[r²SCAN+D3(BJ)] ordered GaSe0.75S0.25 (P63mc), biaxial ε_∥ = -2.4%, (0001) plane: ΔE vs. the undeformed cell = 11.87 meV atom⁻¹, half-trace of the in-plane stress tensor (compression negative) = -3.471 GPa
[DFT (PBEsol)] RhAsSe (P213), (111) plane strained biaxially by +1.5%, remaining dimensions unchanged: ΔE vs. the undeformed cell = 8.192 meV atom⁻¹, half-trace of the in-plane stress tensor (compression negative) = 4.874 GPa
[r2SCAN meta-GGA] K2BaSnI6 (R3), -0.8% uniaxial strain parallel to [11-20]: ΔE vs. the undeformed cell = 0.094 meV atom⁻¹, uniaxial tensile stress (negative in compression) = -0.075 GPa
[MACE-MPA-0 (machine-learned potential)] TiSiC2 (P-4m2), +1% uniaxial strain parallel to [001]: ΔE vs. the undeformed cell = 0.465 meV atom⁻¹, uniaxial tensile stress (negative in compression) = 1.239 GPa
[rev-vdW-DF2] cubic perovskite KTaO3, +1% uniaxial strain parallel to [111]: ΔE vs. the undeformed cell = 1.353 meV atom⁻¹, uniaxial tensile stress (negative in compression) = 2.676 GPa
[GFN1-xTB (tight binding)] Ga3PAs2 (P3m1), uniaxial [0001] strain of +1.5%, laterally clamped: ΔE vs. the undeformed cell = 1.894 meV atom⁻¹, uniaxial tensile stress (negative in compression) = 1.695 GPa
[r²SCAN+SOC] InGa2AlSb4 (I-4), uniaxial [110] strain of +3%, laterally clamped: ΔE vs. the undeformed cell = 7.840 meV atom⁻¹, uniaxial tensile stress (negative in compression) = 2.670 GPa
[rev-vdW-DF2] InTe (R-3m), biaxial ε_∥ = -2.4%, (0001) plane: ΔE vs. the undeformed cell = 8.441 meV atom⁻¹, half-trace of the in-plane stress tensor (compression negative) = -1.503 GPa